formula, case, method, remark, result
interstitial Cl atom in the vicinity of the a-HfO₂/a-InGaZn₄O₇ interface, "3.2 Å into the amorphous InGaZn4O7 from interface 2, bonded to 3 Hf + 1 In + 1 Zn at charge +3, bonded to 2 Zn at charge -1", hybrid DFT (HSE06), one site in one model; the glass itself may hold the carrier; includes a wider rearrangement of the stack; involves a charge at which the stack's own anions bond to each other; not converged with the cell's size; its depth differs with its charge; this method missed its lab check, (+3/+2) charge transition level above the a-InGaZn₄O₇ VBM 0.51 eV; (+3/+2) charge transition level below the CBM of amorphous InGaZn₄O₇ 1.96 eV; (+3/+2) charge transition level above the a-HfO₂ VBM 0.54 eV; (+3/+2) charge transition level below the CBM of amorphous HfO₂ 5.02 eV; (+2/+1) charge transition level above the a-InGaZn₄O₇ VBM 0.84 eV; (+2/+1) charge transition level below the CBM of amorphous InGaZn₄O₇ 1.63 eV
interstitial C atom in the vicinity of the a-Al₂O₃/a-InGaZn₄O₇ interface, "3.5 Å into the amorphous InGaZn4O7 from interface 2, bonded to 3 O at charge +4, bonded to 1 In + 2 O at charge +2", hybrid DFT (HSE06), one site in one model; the glass itself may hold the carrier; includes a wider rearrangement of the stack; not converged with the cell's size; this method missed its lab check, (+4/+2) charge transition level above the a-InGaZn₄O₇ VBM 1.89 eV; (+4/+2) charge transition level below the CBM of amorphous InGaZn₄O₇ 0.58 eV; (+4/+2) charge transition level above the a-Al₂O₃ VBM 2.09 eV; (+4/+2) charge transition level below the CBM of amorphous Al₂O₃ 3.34 eV